Relaxed structures from a DFT study of the reaction N2O* → NO* + N* on Ru(0001) precovered with 2.5 acac per nm²

They can include metastable forms and reference structures, such as a clean host or a free molecule. Learned potentials proposed many of the starting structures, and made any amorphous part.

A slab (C20H28O8Ru100), relaxed in rev-vdW-DF2 with the first 50 atoms held:
156
Lattice="13.5531 0 0 -6.7765 11.7373 0 0 0 25" pbc="T T F"
Ru 0 1.565 6
Ru 2.711 1.565 6
Ru 5.421 1.565 6
Ru 8.132 1.565 6
Ru 10.842 1.565 6
Ru -1.355 3.912 6
Ru 1.355 3.912 6
Ru 4.066 3.912 6
Ru 6.777 3.912 6
Ru 9.487 3.912 6
Ru -2.711 6.26 6
Ru 0 6.26 6
Ru 2.711 6.26 6
Ru 5.421 6.26 6
Ru 8.132 6.26 6
Ru -4.066 8.607 6
Ru -1.355 8.607 6
Ru 1.355 8.607 6
Ru 4.066 8.607 6
Ru 6.776 8.607 6
Ru -5.421 10.955 6
Ru -2.711 10.955 6
Ru 0 10.955 6
Ru 2.711 10.955 6
Ru 5.421 10.955 6
Ru 1.355 0.782 8.138
Ru 4.066 0.782 8.138
Ru 6.777 0.782 8.138
Ru 9.487 0.782 8.138
Ru 12.198 0.782 8.138
Ru 0 3.13 8.138
Ru 2.711 3.13 8.138
Ru 5.421 3.13 8.138
Ru 8.132 3.13 8.138
Ru 10.843 3.13 8.138
Ru -1.355 5.477 8.138
Ru 1.355 5.477 8.138
Ru 4.066 5.477 8.138
Ru 6.777 5.477 8.138
Ru 9.487 5.477 8.138
Ru -2.711 7.825 8.138
Ru 0 7.825 8.138
Ru 2.711 7.825 8.138
Ru 5.421 7.825 8.138
Ru 8.132 7.825 8.138
Ru -4.066 10.172 8.138
Ru -1.355 10.172 8.138
Ru 1.355 10.172 8.138
Ru 4.066 10.172 8.138
Ru 6.777 10.172 8.138
Ru -2.697 10.959 10.248
Ru 0.009 1.571 10.268
Ru 2.727 1.564 10.28
Ru 5.412 1.56 10.277
Ru 8.14 1.568 10.285
Ru 10.832 1.564 10.259
Ru -1.356 3.912 10.267
Ru 1.346 3.913 10.299
Ru 4.062 3.911 10.281
Ru 6.769 3.915 10.271
Ru 9.466 3.919 10.274
Ru 5.419 6.25 10.29
Ru -2.73 6.251 10.263
Ru 0.013 6.254 10.265
Ru 2.707 6.261 10.278
Ru 8.121 6.254 10.282
Ru -4.072 8.592 10.258
Ru -1.357 8.627 10.269
Ru 1.355 8.614 10.294
Ru 4.06 8.602 10.289
Ru 6.774 8.612 10.285
Ru 5.414 10.939 10.264
Ru -5.435 10.96 10.255
Ru -0.005 10.957 10.276
Ru 2.712 10.96 10.273
Ru 1.357 0.781 12.313
Ru 6.796 0.815 12.324
Ru 12.211 0.796 12.312
Ru 5.449 3.11 12.333
Ru 8.092 3.129 12.324
Ru 10.879 3.136 12.309
Ru 6.796 5.436 12.331
Ru -1.353 5.521 12.292
Ru -2.708 7.821 12.297
Ru -0.039 7.833 12.32
Ru 8.131 7.788 12.307
Ru -4.118 10.162 12.326
Ru 1.32 10.194 12.329
Ru 4.122 0.772 12.409
Ru 9.488 0.794 12.425
Ru -0.085 3.125 12.37
Ru 2.726 3.088 12.364
Ru 1.338 5.481 12.35
Ru 4.087 5.457 12.383
Ru 9.481 5.473 12.381
Ru 5.455 7.817 12.373
Ru 2.687 7.853 12.353
Ru -1.362 10.196 12.382
Ru 4.05 10.201 12.353
Ru 6.823 10.174 12.38
O -1.295 7.015 13.967
O -1.602 2.835 14.092
H 5.736 8.466 14.141
C -4.078 11.285 14.215
C 11.793 1.446 14.334
H 2.239 2.729 14.264
O -1.777 10.485 14.336
H 2.032 0.438 14.378
O 1.446 5.44 14.406
O 9.884 5.473 14.414
O 2.831 7.813 14.401
C -4.823 10.042 14.446
O 7.385 10.101 14.361
O 3.96 10.472 14.366
C 10.345 1.097 14.48
C 2.632 4.906 14.535
C 3.922 7.097 14.487
C -2.628 11.548 14.461
C 3.867 5.653 14.561
C 3.117 11.486 14.558
H 1.303 10.291 14.707
C 5.192 7.781 14.902
H 9.707 1.857 14.953
C 2.681 3.486 15.003
H 4.73 5.149 15.002
H 8.87 7.984 15.089
C 1.825 11.115 15.242
H 7.912 0.228 15.333
H 0.172 1.335 15.28
H 3.691 3.172 15.277
C -1.23 6.963 15.291
H 5.944 7.087 15.297
C -4.297 8.977 15.373
H -3.201 8.95 15.373
C 12.698 0.979 15.452
H 5.44 1.211 15.514
H 0.792 7.623 15.464
H 5.937 11.621 15.517
C 10.359 5.415 15.584
H 4.944 8.578 15.623
C 4.514 0.64 15.677
H -0.446 8.89 15.652
H 1.98 3.368 15.848
C -0.195 7.843 15.902
H 3.709 1.322 15.969
C -2.08 6.171 16.042
H 8.631 4.321 16.239
H 2.06 10.712 16.245
H 12.344 1.401 16.413
H -4.653 9.198 16.397
H 10.194 3.515 16.54
H -2.094 11.68 16.518
C 9.669 4.486 16.554
H -0.156 7.729 16.992
H -1.88 6.137 17.114
H 9.698 4.867 17.584
